r2SCAN+D3(BJ)-ATM run on Ca3BSbO3 in P63/mmc, Cl on the O site, 1 out of 18 (remark: doubtful) finished: net spin moment of the cell = 0.950 μB